Computed values

According to PBE0-D3(BJ)//ωB97X-D3(BJ), the gas-phase ion-pair formation e⁻ + PMe2(OSiMe3) → PMe2⁺ + OSiMe3⁻ + e⁻ (remark: not checked against measurements) has a thermochemical reaction threshold ΔE(0 K) of 9.34 eV.
At the B2GP-PLYP-D3(BJ)//ωB97X-D3(BJ) level, gas-phase negative ion formation via e⁻ + ReCl₄ → ReCl₃⁻ + Cl (remark: not checked against measurements; a ground state's spin is unsure) shows a thermochemical reaction threshold ΔE(0 K) of 0.95 eV.
At the B2GP-PLYP-D3(BJ)//ωB97X-D3(BJ) level, the gas-phase dissociative electron attachment e⁻ + RhH(CO) → Rh(CO)⁻ + H (remark: not checked against measurements) shows a thermochemical reaction threshold ΔE(0 K) of 1.15 eV.
At the CCSD(T)//ωB97X-D3(BJ) level, dissociative electron attachment to gas-phase CH₂FBr yielding Br⁻ and CH₂F (remark: not checked against measurements) shows a thermochemical reaction threshold ΔE(0 K) of -0.36 eV.
At the r²SCAN-D4//ωB97X-D3(BJ) level, the gas-phase dissociative ionization e⁻ + SnH2Me → SnHMe⁺ (rearranged) + H + 2 e⁻ (remark: not checked against measurements) shows a thermochemical reaction threshold ΔE(0 K) of 9.33 eV.
At the PBE0-D3(BJ)//ωB97X-D3(BJ) level, the gas-phase dissociative electron attachment e⁻ + MoCpH(CO)3 → MoH(CO)3⁻ + Cp (remark: not checked against measurements) shows a thermochemical reaction threshold ΔE(0 K) of 1.99 eV.
At the CCSD(T)//ωB97X-D3(BJ) level, the gas-phase EI fragmentation pathway TiCl₂Br + e⁻ → TiClBr + Cl⁺ + 2e⁻ (remark: not checked against measurements) shows a thermochemical reaction threshold ΔE(0 K) of 17.43 eV.
At the CCSD(T)//ωB97X-D3(BJ) level, the gas-phase DI channel e⁻ + HfHF → 2e⁻ + HfF⁺ + H (remark: not checked against measurements) shows a thermochemical reaction threshold ΔE(0 K) of 9.85 eV.